Simulation summary

(CH3)2NNH2* → N(CH3)2* + NH2* on NH-precovered Rh(111) (7.9 NH/nm²) (1.01 nm² surface supercell) was studied in rev-vdW-DF2 (remark: this method missed its lab check on clean surfaces' barriers; the layer rearranges into a higher form than its reference, and a lower one may exist), where its activation barrier from the adsorbed reactant equals 1.30 eV and its energy of the transition state relative to the gas-phase reactant equals 0.65 eV.
Within rev-vdW-DF2, the elementary step Ir(cyclo[C(CH2)CHCHCHCH])(ads) → Ir(ads) + cyclo[C(CH2)CHCHCHCH](ads) on Ir(211) at an O precoverage of 3.7 nm⁻² (1.09 nm² surface supercell) (remark: this method missed its lab check on clean surfaces' barriers; the barrier may be far too high, as the path may not begin at the reactant's lowest pose; the layer rearranges into a higher form than its reference, and a lower one may exist; DFT didn't follow the whole path) is found to have an activation barrier from the adsorbed reactant of 1.73 eV and a reverse activation barrier from the separately adsorbed products of 1.30 eV.
Within RPBE//rev-vdW-DF2, the elementary step BHI2* + * → BHI* + I* on Mo(111) (remark: the saddle is mainly another motion than the bond's breaking; a reactant or product has no intact minimum; further bonds break past the saddle) is found to have an activation barrier from the adsorbed reactant of 0.04 eV and an energy of the transition state relative to the gas-phase reactant of -0.23 eV.
Within RPBE//rev-vdW-DF2, scission of surface-bound Ru(CH2CHCHCH2)(CO)3 into surface-bound Ru(CH2CHCHCH2)(CO)2 and CO on Ru(0001) predosed with H to 10.1 atoms/nm² (1.59 nm² surface supercell) (remark: a ligand is bound by another atom than usual; the search may have missed a lower arrangement of the layer) is found to have an activation barrier from the adsorbed reactant of 0.29 eV.
Within RPBE//rev-vdW-DF2, the CF2C(O)CC(CF3)O* → CF2C(O)CC(CF2)O* + F* step on a η2-CuAl(001) slab with Al/Cu termination, Miller indices referred to axes b < c < a is found to have an activation barrier from the adsorbed reactant of 0.68 eV.
Within r²SCAN+rVV10//rev-vdW-DF2, cleavage of hydrogen from surface-bound CH2N, with HCN and H both staying adsorbed, on Ni2Al3(10-11) terminated by aluminum (remark: the same calculation in rev-vdW-DF2 missed its lab check) is found to have an activation barrier from the adsorbed reactant of 1.31 eV.
Within optB88-vdW//rev-vdW-DF2, *CH3CH(CH2)NCHCNC(CH3)CH3 → *CH3CH(CH)NCHCNC(CH3)CH3 + *H on the Co/Si-terminated CoSi2(110) facet (remark: the same calculation in rev-vdW-DF2 missed its lab check) is found to have an activation barrier from the adsorbed reactant of 0.59 eV.
the reaction Al(C2H5)I2* → AlI2* + C2H5* on Al/Cu-terminated θ-CuAl2(101) was studied in rev-vdW-DF2 (remark: this method missed its lab check), where its activation barrier from the adsorbed reactant equals 0.64 eV and its energy of the transition state relative to the gas-phase reactant equals -1.20 eV.
Within optB88-vdW//rev-vdW-DF2, CH3CH2CH2* → CH3CHCH2* + H* on the Al-terminated D0₂₃ ZrAl3(110) surface (remark: the same calculation in rev-vdW-DF2 missed its lab check) is found to have an activation barrier from the adsorbed reactant of 1.09 eV.
Within RPBE//rev-vdW-DF2, the reaction AlH3(N(CH3)3)* → AlH2(N(CH3)3)* + H* on Al/Ni-terminated NiAl(110) precovered with 3.7 (Cp) per nm² (1.64 nm² surface supercell) (remark: the layer rearranges into a higher form than its reference, and a lower one may exist; the reactant is unbound in this method, so this means little) is found to have an activation barrier from the adsorbed reactant of 0.11 eV.
Within optB88-vdW//rev-vdW-DF2, *AlH2Cl → *AlH2 + *Cl on the Al/Ru-terminated RuAl(110) facet (remark: the same calculation in rev-vdW-DF2 missed its lab check) is found to have an activation barrier from the adsorbed reactant of 0.99 eV and an energy of the transition state relative to the gas-phase reactant of -2.67 eV.
the reaction SiH2I2* → SiHI2* + H* on Si-terminated PtSi(011) (axes b < a < c) precovered with 5.1 F per nm² (1.58 nm² surface supercell) was studied in r²SCAN+rVV10//rev-vdW-DF2 (remark: the same calculation in rev-vdW-DF2 missed its lab check on clean surfaces' barriers; it may split as it lands), where its activation barrier from the adsorbed reactant equals 0.44 eV.